{"compound": "TiC", "space_group": "Fm-3m", "system": "H migration by the interstitial mechanism, at the highest saddle for diffusion in three dimensions, H next to 4 C and 4 Ti", "method": "r2SCAN", "shortest H-C distance [Å]": 1.89, "shortest H-Ti distance [Å]": 1.92, "distance of H from the nearest ideal Ti site [Å]": 1.88, "length of H's hop [Å]": 1.29}
{"compound": "ZrC", "space_group": "Fm-3m", "system": "H migration by the interstitial mechanism, at the highest saddle for diffusion in three dimensions, H next to 4 C and 4 Zr", "method": "r2SCAN", "shortest H-C distance [Å]": 1.85, "shortest H-Zr distance [Å]": 2.03, "distance of H from the nearest ideal C site [Å]": 1.85, "length of H's hop [Å]": 0.96}
{"compound": "HfC", "space_group": "Fm-3m", "system": "H migration by the interstitial mechanism, at the highest saddle for diffusion in three dimensions, H next to 4 C and 4 Hf", "method": "r2SCAN", "shortest H-C distance [Å]": 1.84, "shortest H-Hf distance [Å]": 2.00, "distance of H from the nearest ideal C site [Å]": 1.82, "length of H's hop [Å]": 0.92}